DFT results

YCu2Al3 (space group P6/mmm, no. 191), Hf substitutional on Y, substitution level 1/6 by HSE06 → ΔE_sub 1.58 eV
Ni2CuTe6 (space group C2/m, no. 12) by HSE06+D3(BJ) → density of states N(E) averaged over approximately E_F ± 0.4 eV 0.427 states/eV per atom
NbVFe2 (space group P4/mmm, no. 123), Ta substitutional on vanadium, substitution level 1/8 by SevenNet-l3i5 (machine-learned potential) (remark: doubtful: it relaxed to a cell whose proportions differ from the given one's by over 8%) → ΔE_sub 0.02 eV
(110) Y2ZnAl surface (space group Fm-3m, no. 225), 10.0 Å thin film by PBEsol → E_surf 1.24 J/m²